Computed values

Ag2HgSnTe2S2 (space group C2), Hg vacancy, in the growth that favours it most
functional: r2SCAN+rVV10 with HSE06 band edges
formation energy with Fermi level in mid gap: 0.96 eV

La4Ir2Se (space group R-3m)
functional: r2SCAN+rVV10
layer thickness between outermost nuclei: 10.19 Å
layer strain when freed: 0.0 %
layer spacing in the crystal: 13.66 Å
shortest contact between layers: 4.22 Å

Cu3VTe3S (space group R3m), point defect H_i, at the chemical potential limit most favorable to the defect
functional: r2SCAN with HSE06 band edges
formation energy with Fermi level at valence band top (charge +1): 1.55 eV
formation energy with Fermi level at valence band top (charge 0): 1.93 eV
formation energy with Fermi level at valence band top (charge -1): 2.55 eV

Ba2ZnF6 (space group Cmce), (311) facet, terminated by a half-occupied layer of F over 2 F and 2 F
functional: r²SCAN
empty surface states below conduction bottom: 0.11 eV
tensile surface stress averaged over directions: 0.4 N/m

stannite-type Cu2HgSnS4, point defect Mn_Sn
functional: r2SCAN with HSE06 band edges
remark: further charges may be stable
unpaired electrons (charge 0): 3
unpaired electrons (charge -2): 5

Sr3Ag4Sb4 (space group Immm), (001) facet, terminated by a half-occupied layer of Sr over 2 Ag and, on the other side, terminated by a half-occupied layer of Sr over SrSb2
functional: r2SCAN+rVV10
mean surface energy: 0.86 J/m²
mean tensile surface stress averaged over directions: 0.1 N/m

Cu2MgSnSe4 (space group I-4), F on Se's site, in the growth that favours it most
functional: r2SCAN with HSE06 band edges
remark: further charges may be stable
formation energy with Fermi level in mid gap: 1.79 eV

ZrSnS3 (space group Pnma), point defect Zr_i, at the chemical potential limit most favorable to the defect
functional: r2SCAN+rVV10 with HSE06 band edges
remark: further charges may be stable
formation energy with Fermi level at valence band top (charge +4): -1.77 eV
formation energy with Fermi level at valence band top (charge +3): -1.11 eV
formation energy with Fermi level at valence band top (charge +2): -0.20 eV
formation energy with Fermi level at valence band top (charge +1): 1.08 eV

Lu3ScO6 (space group R-3), point defect Zr_Sc, Wyckoff position 3b at (0, 0, 0.5), most favourable chemical potential limit for the defect
functional: r2SCAN with HSE06 band edges
remark: further charges may be stable
formation energy with Fermi level in mid gap: -1.29 eV

Ba2CaTe3 (space group P-3m1), (10-10) surface, ending in Te (out of BaTe) over Ba (out of BaTe) and CaTe
functional: r2SCAN+rVV10
surface energy: 0.77 J/m²

c-Zr3N4, point defect Va_Zr
functional: HSE
transition level above valence band (+2/-4): 0.49 eV
transition level below conduction band (+2/-4): 1.07 eV

PdPtZn (space group Pm), (100) facet, terminated by a half-occupied layer of Pd over Zn and Pd
functional: r²SCAN
work function: 4.69 eV

CuInHfS4 (space group Imma), point defect H_i, at the chemical potential limit most favorable to the defect
functional: r2SCAN with HSE06 band edges
formation energy with Fermi level at valence band top (charge +1): 0.50 eV
formation energy with Fermi level at valence band top (charge -1): 2.80 eV

ordered Mg0.75Zn0.25O (space group Cm), point defect O_i, at the chemical potential limit most favorable to the defect
functional: r2SCAN with HSE06 band edges
formation energy with Fermi level at valence band top (charge +1): 1.71 eV
formation energy with Fermi level at valence band top (charge 0): 2.60 eV
formation energy with Fermi level at valence band top (charge -1): 5.54 eV
formation energy with Fermi level at valence band top (charge -2): 8.68 eV

Sr2SnO4 (space group Cmce), Sr migration by the vacancy mechanism, charge: 2, path: the easiest
functional: r2SCAN on a learned potential's paths
migration barrier: 1.16 eV

Mg5CdS6 (space group C2/m), (10-1) facet, terminated by Mg5CdS6 over Mg5CdS6, from the bulk band edges
functional: r²SCAN
electron affinity: 2.71 eV